When MnNi6Ga (space group P4/mmm) (-2.4% uniaxial strain along [001]) is calculated with LAK (remark: doubtful), the volume per atom is 11.7 Å^3/atom.
We ran DFT (r2SCAN) on Rb2LiAuH6 (space group I4/mmm) (+1% uniaxial strain along [100]) (remark: doubtful) and found that its electron effective mass is 0.97 m0.
We ran hybrid DFT (HSE06) on Ge3Si3C4 (space group Imm2) (strained +2.25% in shear between [010] and [100]) and found that its density of states within about 0.2 eV of the Fermi energy is 0.077 states/eV per atom.
We ran hybrid DFT (HSE06) on a freestanding sheet of germanium(II) oxide and found that its electron affinity (EA) is 2.91 eV.